* Ta(110) slab with a single Co-for-Ta substitution at 2.2 Å depth: rev-vdW-DF2 (remark: this method missed its lab check on pure metals; its moment differs between functionals, so its structure may too) substitutional incorporation energy of Co from its ferromagnetic elemental solid, with the displaced Ta placed in solid Ta 0.25 eV
* single B-for-Ti substitution 2.8 Å deep in the Si/Ti-terminated C54-TiSi2(131) slab, axes a < b < c, B relaxes off the site: RPBE on rescaled rev-vdW-DF2 geometries (remark: the same calculation in rev-vdW-DF2 missed its lab check on pure metals; a host atom moved far off its site; metastable, as the impurity lies lower away from the site) ΔE_sub (B from BH3(g) − 3/2 H2(g), Ti to Ti(s)) 3.11 eV
* O in place of one Ti atom 2.2 Å below the TiN(100) surface, O relaxes off the site: rev-vdW-DF2 (remark: this method missed its lab check on pure metals; run without spin, though it may be magnetic) E_sub (O from H2O(g) − H2(g), Ti to Ti(s)) 5.35 eV
* NiAl(110) slab with one F atom substituted at the Al site 4.2 Å below its Al/Ni-terminated surface, F relaxes off the site: BEEF-vdW on rescaled rev-vdW-DF2 geometries (remark: the same calculation in rev-vdW-DF2 missed its lab check on pure metals) reaction energy for substituting F for Al, consuming HF(g) and yielding ½ H2(g) and Al(s) 3.50 eV
* N-terminated (10-11) surface of epsilon-phase TaN containing one P-on-Ta point defect at a depth of 3.3 Å: RPBE on rescaled rev-vdW-DF2 geometries (remark: the same calculation in rev-vdW-DF2 missed its lab check on pure metals) ΔE_sub (P from PH3(g) − 3/2 H2(g), Ta to Ta(s)) 4.19 eV
* substitutional Sb on one Si site 4.4 Å below the Si-terminated (112) surface of tetragonal WSi2: r2SCAN+rVV10 on rescaled rev-vdW-DF2 geometries (remark: the same calculation in rev-vdW-DF2 missed its lab check on pure metals) ΔE_sub (Sb from SbH3(g) − 3/2 H2(g), Si to Si(s)) 0.73 eV
* substitutional W at a top-layer Al site of the Al/Sc-terminated Al3Sc(111) surface: r2SCAN+rVV10 on rescaled rev-vdW-DF2 geometries (remark: the same calculation in rev-vdW-DF2 missed its lab check on pure metals) substitutional energy of W at the Al site (μ_W and μ_Al from the pure solids) 2.44 eV, segregation energy relative to the equivalent site 4.9 Å below the surface (negative if this site is favored) 0.86 eV
* Ta in place of one Ni atom 0.7 Å below the Si-terminated NiSi2(111) surface: rev-vdW-DF2 (remark: this method missed its lab check on pure metals) Ta-on-Ni substitutional formation energy E_form with chemical potentials from the elemental solids (Ni ferromagnetic) 1.78 eV
* Pt(111) slab with a single Ru-for-Pt substitution at 4.6 Å depth: rev-vdW-DF2 (remark: this method missed its lab check on pure metals) substitutional energy of Ru at the Pt site (μ_Ru and μ_Pt from the pure solids) 0.00 eV
* F substituting for one Ir atom at a depth of 4.4 Å in Al/Ir-terminated IrAl(110): RPBE on rescaled rev-vdW-DF2 geometries (remark: the same calculation in rev-vdW-DF2 missed its lab check on pure metals) reaction energy for substituting F for Ir, consuming HF(g) and yielding ½ H2(g) and Ir(s) 3.09 eV
* Ag substituting for one Ir atom 0.7 Å beneath the stepped Ir(211) surface: rev-vdW-DF2 (remark: this method missed its lab check on pure metals) substitutional energy of Ag at the Ir site (μ_Ag and μ_Ir from the pure solids) 0.22 eV, segregation energy relative to the equivalent site 4.6 Å below the surface (negative if this site is favored) -1.32 eV
* Al(111) slab with a single Ni-for-Al substitution at 4.7 Å depth: BEEF-vdW on rescaled rev-vdW-DF2 geometries (remark: the same calculation in rev-vdW-DF2 missed its lab check on pure metals) substitutional incorporation energy of Ni from its ferromagnetic elemental solid, with the displaced Al placed in solid Al -0.79 eV
* δ-Ni2Si(100) slab in which one Ni atom 4.4 Å below the Ni-terminated surface is replaced by Cl, axes b < a < c: RPBE on rescaled rev-vdW-DF2 geometries (remark: the same calculation in rev-vdW-DF2 missed its lab check on pure metals; the clean slab may be magnetic; metastable, as a structure with a displaced host atom lies lower) ΔE_sub for μ(Cl) = E(HCl gas) − ½ E(H2 gas) and μ(Ni) = E(FM solid Ni) 5.42 eV
* one nickel atom substituting for silicon in the uppermost plane of the silicon-terminated (112) face of tetragonal MoSi2, Ni relaxes off the site: r2SCAN+rVV10 on rescaled rev-vdW-DF2 geometries (remark: the same calculation in rev-vdW-DF2 missed its lab check on pure metals) substitutional incorporation energy of Ni from its ferromagnetic elemental solid, with the displaced Si placed in solid Si 0.88 eV, segregation energy relative to the equivalent site 4.4 Å below the surface (negative if this site is favored) -1.01 eV
* P substituting for one Ru atom at a depth of 4.2 Å in Al/Ru-terminated RuAl(110): BEEF-vdW on rescaled rev-vdW-DF2 geometries (remark: the same calculation in rev-vdW-DF2 missed its lab check on pure metals) ΔE_sub (P from PH3(g) − 3/2 H2(g), Ru to Ru(s)) 0.94 eV
* W-doped Mo(111) (one substitutional W in the topmost layer): BEEF-vdW on rescaled rev-vdW-DF2 geometries (remark: the same calculation in rev-vdW-DF2 missed its lab check on pure metals) substitutional energy of W at the Mo site (μ_W and μ_Mo from the pure solids) 0.47 eV, segregation energy relative to the equivalent site 5.2 Å below the surface (negative if this site is favored) 0.44 eV